rhombohedral Mg2SeS (R-3m) was studied in DD-RSH-CAM with spin-orbit coupling, where its calculated smallest vertical gap relative to the band gap Eg, both from DD-RSH-CAM equals 0.88 eV.

Within DD-RSH-CAM with spin-orbit coupling, MgZnTe2 (I-42d) is found to have a calculated smallest vertical gap relative to the band gap Eg, both from DD-RSH-CAM of 0.00 eV.

trigonal In2SeS (P3m1) was studied in DD-RSH-CAM with spin-orbit coupling, where its calculated smallest vertical gap relative to the band gap Eg, both from DD-RSH-CAM equals 1.07 eV.

hexagonal Mg4ZrS5 (P63/mmc) was studied in DD-RSH-CAM with spin-orbit coupling, where its calculated smallest vertical gap relative to the band gap Eg, both from DD-RSH-CAM equals 0.83 eV.

Within DD-RSH-CAM with spin-orbit coupling, hexagonal HgCd2F6 (P-6) is found to have a calculated smallest vertical gap relative to the band gap Eg, both from DD-RSH-CAM of 0.28 eV.

triclinic Zn4Ti3Ge3O16 (P1) was studied in DD-RSH-CAM with spin-orbit coupling, where its calculated smallest vertical gap relative to the band gap Eg, both from DD-RSH-CAM equals 0.00 eV.

Within DD-RSH-CAM with spin-orbit coupling, Al2GeTe (I-42d) is found to have a calculated smallest vertical gap relative to the band gap Eg, both from DD-RSH-CAM of 0.00 eV.

Within DD-RSH-CAM with spin-orbit coupling, orthorhombic lithium thiogallate is found to have a calculated smallest vertical gap relative to the band gap Eg, both from DD-RSH-CAM of 0.00 eV.

monoclinic BaAgScSeS2 (P21/m) was studied in DD-RSH-CAM with spin-orbit coupling, where its calculated smallest vertical gap relative to the band gap Eg, both from DD-RSH-CAM equals 0.07 eV.

Th2Ta2O9 (C2221) was studied in DD-RSH-CAM with spin-orbit coupling, where its calculated smallest vertical gap relative to the band gap Eg, both from DD-RSH-CAM equals 0.00 eV.

Na2ScSbSe4 (R-3m) was studied in DD-RSH-CAM with spin-orbit coupling, where its calculated smallest vertical gap relative to the band gap Eg, both from DD-RSH-CAM equals 0.35 eV.

monoclinic BaWS4 (P21/c) was studied in DD-RSH-CAM with spin-orbit coupling, where its calculated smallest vertical gap relative to the band gap Eg, both from DD-RSH-CAM equals 0.00 eV.

tetragonal K2AlF5 (potassium pentafluoroaluminate) (P4/mmm) was studied in DD-RSH-CAM, where its calculated smallest vertical gap relative to the band gap Eg, both from DD-RSH-CAM equals 0.03 eV.

orthorhombic NaTlTa2O7 (Imma) was studied in DD-RSH-CAM with spin-orbit coupling, where its calculated smallest vertical gap relative to the band gap Eg, both from DD-RSH-CAM equals 0.27 eV.

Zn5P2Se2 (P-4m2) was studied in DD-RSH-CAM with spin-orbit coupling, where its calculated smallest vertical gap relative to the band gap Eg, both from DD-RSH-CAM equals 0.00 eV.

trigonal Cs3Bi7O9Te3 (P-3) was studied in DD-RSH-CAM with spin-orbit coupling, where its calculated smallest vertical gap relative to the band gap Eg, both from DD-RSH-CAM equals 0.01 eV.